First-principles data

With DFT-HSE06, we obtain for Zn2Cd2S2SeTe [#81] ((2+2) SL) a median energy of optical excitations of 6.367 eV.
With evGW@r²SCAN, we obtain for ScInN2 [P-421m] (2 + 2 superlattice) a median energy of optical excitations of 6.798 eV.
Calculations on Ba2ZnHgO4 [#10] ((1+1) SL) with DFT-r2SCAN yield a median energy of optical excitations of 7.486 eV.
With DFT-r2SCAN, we obtain for CuScS2 [#122] a median energy of optical excitations of 4.025 eV.
Calculations on NaLiSc2S4 [#156] ((2+2) SL) with DFT-HSE06 yield a median energy of optical excitations of 6.433 eV.
Calculations on Ca2ZnCdP2 [#8] ((1+1) SL) with DFT-r2SCAN yield a median energy of optical excitations of 3.643 eV.
Calculations on B2AsP [#115] ((4+4) SL) with DFT-HSE06 yield a median energy of optical excitations of 7.000 eV.
With DFT-PBEsol, we obtain for TiGeO4 [#65] ((1+1) SL) a median energy of optical excitations of 6.540 eV.
With PBEsol+D3(BJ), we obtain for SnSe2 [#122] (remark: doubtful: it relaxed to a cell whose proportions differ from the given one's by over 8%) a median energy of optical excitations of 3.701 eV.
Calculations on LiBSe2 [#122] with r²SCAN+D4 yield a median energy of optical excitations of 6.419 eV.
Calculations on Mg2SnGeO6 [#12] ((1+1) SL) with evGW0@r²SCAN yield a median energy of optical excitations of 12.55 eV.
With r²SCAN+D3(BJ), we obtain for ZrSnS4 [#12] a median energy of optical excitations of 5.041 eV.